- amorphous InGaZnO4, O atom (neighbours Ga at 1.84 Å (which has 5 O), In at 2.09 Å (5 O), In at 2.13 Å (6 O); 2.51 Å from the defect) at interstitial H (charge -1; as H on metal; nearest metals Ga at 1.8 Å, In at 2.0 Å, Ga at 2.9 Å, In at 2.9 Å and In at 3.0 Å): r2SCAN meta-GGA (remark: such values missed their lab check; a learned potential made the glass; usually not the lowest form at this charge) NQCC C_Q for ¹⁷O 3.07 MHz, EFG tensor asymmetry 0.81